DFT results

Formula; Symmetry; Method; Remark; Undoped Seebeck coefficient (best conducting, 300 K) [μV/K]; Undoped Seebeck coefficient (best conducting, 600 K) [μV/K]; Undoped Seebeck coefficient (best conducting, 900 K) [μV/K]; Undoped Seebeck coefficient (second, 300 K) [μV/K]; Undoped Seebeck coefficient (second, 600 K) [μV/K]; Undoped Seebeck coefficient (second, 900 K) [μV/K]
ZrAg2Te3; C2/m; r2SCAN+SOC; The undoped crystal's own electrons and holes change the coefficient by 10 μV/K or more up to 10¹⁹ per cm³ at 600 K and up to 10²⁰ at 900 K, and the second set's often at heavier doping and lower temperature too. Those values hang on the gap, and on giving electrons and holes the same relaxation time. r2SCAN usually makes a gap too narrow. HSE06 gives these bands a gap of 0.77 eV; -202; -142; -57; 631; 308; 189